First-principles data

crystal, space group, system, theory, calculated lowest direct band-gap energy E_dir [eV]
rock-salt MgS, "Fm-3m, cubic", "+3% strain along [001], no Poisson relaxation", HSE06@PBE, 4.618